When interstitial C at the Σ9 (114)[1-10] symmetric tilt grain boundary in bcc Mo (one C atom per 0.21 nm² of boundary, pulled along its normal at 0 K with the lateral lattice held, 36-site bicrystal 4.5 Å across at its narrowest with boundaries 14 Å apart) is calculated with RPBE (remark: not checked against measurements), the theoretical tensile strength change compared with the solute-free boundary is 36.6 %.